Calculations on ordered MgS0.25Se0.75 [R3m] with SCAN yield a calculated Eg (direct) of 3.453 eV.